Calculated properties

Q: What does SevenNet-l3i5 (machine-learned potential) give for Sc$_{3}$MgO (No. 221)?
A: The shear modulus (Hill average) is 37.27 GPa, the Young's modulus (Hill average) is 99.55 GPa, the elastic constant C11 is 139.3 GPa, the elastic constant C12 is 81.85 GPa, the elastic constant C44 is 44.38 GPa and the Poisson's ratio (Hill average) is 0.336.

Q: What does PET-OMat-S (machine-learned potential) give for Hf4Ta4Ga3Si (P2)?
A: The shear modulus (Hill average) is 84.49 GPa, the Young's modulus (Hill average) is 213.4 GPa, the highest zone-centre vibration of the computed cell is 349.7 cm⁻¹, the energy of mixing from HfTaGa and HfTaSi in the Ima2 structure is -3.455 meV/atom, the Poisson's ratio (Hill average) is 0.263 and the longitudinal speed of sound in a polycrystal is 4.529 km/s.

Task: estimate the DFT-r2SCAN result for CsRbTe (No. 129).
Answer: shear modulus (Hill average) 4.57 GPa, Young's modulus (Hill average) 12.12 GPa, elastic constant C11 17.63 GPa, elastic constant C12 9.02 GPa, elastic constant C13 8.23 GPa and elastic constant C33 18.35 GPa

Q: What does PET-OMat-S+D3(BJ) (machine-learned potential) give for AgInSiSe$_{4}$ (No. 82)?
A: The shear modulus (Hill average) is 19.49 GPa, the Young's modulus (Hill average) is 49.62 GPa, the elastic constant C11 is 52.37 GPa, the elastic constant C12 is 30.23 GPa, the elastic constant C13 is 28.20 GPa and the elastic constant C33 is 49.86 GPa.